Computed values

According to vdW-DF2, manganese (space group No. 69) has a density of states within about 0.4 eV of the Fermi level of 1.589 states/eV per atom and a largest spin moment on one atom of 1.533 μB. In experiments on Mn (α, I-43m), the ordered moment is 1.9 μB (for Mn, site I, low temperature).
At the rev-vdW-DF2 level, WTa3Se6Te2 (space group P3m1) (remark: doubtful) shows a density of states within about 0.4 eV of the Fermi level of 0.575 states/eV per atom.
According to DFT-PBE, C3Ge3Pb2Si4 (space group No. 156) (external pressure of 1 GPa) has a density of states within about 0.4 eV of the Fermi level of 0.219 states/eV per atom.
According to DFT-PBEsol, Ga4Na9 (space group No. 63) ((001) plane strained biaxially by -4.5%, remaining dimensions unchanged) has a density of states within about 0.4 eV of the Fermi level of 0.444 states/eV per atom, an energy relative to the unstrained cell of 16.98 meV/atom and a mean in-plane stress, positive in tension of -2.517 GPa.
According to DFT-PBEsol, Mn2OS (space group No. 166) (AFM, alternating (10-10) planes) has a density of states within about 0.4 eV of the Fermi level of 0.500 states/eV per atom, a largest spin moment on one atom of 4.009 μB and an energy relative to the ferromagnetic start of -6.09 meV per Mn atom.
At the PBE+SOC level, tetragonal Ge3Nb5 shows a density of states within about 0.4 eV of the Fermi level of 0.446 states/eV per atom.
At the DFT-PBE level, spinel LiTi2O4 (space group Fd-3m) (+1.5% biaxial strain in the (001) plane) shows a density of states within about 0.4 eV of the Fermi level of 0.340 states/eV per atom.
According to r2SCAN+D3(BJ), Ga4GeTe7 (space group No. 164) has a density of states within about 0.4 eV of the Fermi level of 0.393 states/eV per atom.
At the DFT (r2SCAN) level, CoMo (space group No. 166) shows a density of states within about 0.4 eV of the Fermi level of 0.825 states/eV per atom and a largest spin moment on one atom of 1.685 μB.
At the DFT-PBEsol level, Al12MoTa2W (space group No. 47) (+4.5% shear, axes [001] and [010]) (remark: doubtful) shows a density of states within about 0.4 eV of the Fermi level of 0.375 states/eV per atom.
According to PBE+D2, C4Ge3Si7 (space group No. 160) (external pressure of 1.5 GPa) has a density of states within about 0.4 eV of the Fermi level of 0.246 states/eV per atom.
At the DFT (LDA) level, Ti5MoN6 (space group C2/m) (-3.6% uniaxial strain along [001]) shows a density of states within about 0.4 eV of the Fermi level of 0.439 states/eV per atom.
According to DFT-PBE, MoReS4 (space group No. 51) has a density of states within about 0.4 eV of the Fermi level of 0.413 states/eV per atom.
At the optB88-vdW level, Ba3RhTaO7 (space group I4mm) (remark: doubtful) shows a density of states within about 0.4 eV of the Fermi level of 0.176 states/eV per atom.
According to DFT (LDA), PdPt2Si3 (space group No. 99) (using the PdNi2Si3 cell parameters) (remark: doubtful) has a density of states within about 0.4 eV of the Fermi level of 0.142 states/eV per atom.
According to DFT (LDA), MoO6Re (space group No. 123) (remark: doubtful) has a density of states within about 0.4 eV of the Fermi level of 0.146 states/eV per atom.
According to DFT (r2SCAN), C2GeSi3 (space group No. 156) (external pressure of 6 GPa) has a density of states within about 0.4 eV of the Fermi level of 0.168 states/eV per atom.
At the DFT-PBE level, C2Nb6O5W (space group No. 156) shows a density of states within about 0.4 eV of the Fermi level of 0.335 states/eV per atom.
At the DFT (r2SCAN) level, Al8TaTi3 (space group No. 44) (+2% biaxial strain parallel to (010)) shows a density of states within about 0.4 eV of the Fermi level of 0.451 states/eV per atom, an energy relative to the unstrained cell of 9.023 meV/atom and a mean in-plane stress, positive in tension of 4.580 GPa.
According to DFT-PBEsol, CCrOTi (space group No. 8) (using the CrTiCN cell parameters) has a density of states within about 0.4 eV of the Fermi level of 0.619 states/eV per atom and a largest spin moment on one atom of 1.121 μB.
At the RPBE level, HfV2IrO8 (space group C2/m) shows a density of states within about 0.4 eV of the Fermi level of 0.420 states/eV per atom, a spin polarisation near the Fermi level of 56.52 % and a largest spin moment on one atom of 0.618 μB.
At the DFT-PBE level, Ni4Si3SnV4 (space group No. 215) (-2.4% axial strain in the [111] direction) (remark: doubtful) shows a density of states within about 0.4 eV of the Fermi level of 0.919 states/eV per atom and a spin polarisation near the Fermi level of 72.43 %.
According to PBE+D3(BJ), Mo2Te8VW (space group No. 6) ((001) plane strained biaxially by +1%, remaining dimensions unchanged) has a density of states within about 0.4 eV of the Fermi level of 0.375 states/eV per atom, an energy relative to the unstrained cell of 2.713 meV/atom and a mean in-plane stress, positive in tension of 1.784 GPa.
According to GFN1-xTB (tight binding), Mo3NbS7Se (space group No. 156) (+1% biaxial strain parallel to (0001)) (remark: doubtful: it relaxed to a cell whose proportions differ from the given one's by over 8%) has a density of states within about 0.4 eV of the Fermi level of 0.262 states/eV per atom, an energy relative to the unstrained cell of 1.995 meV/atom and a mean in-plane stress, positive in tension of 1.666 GPa.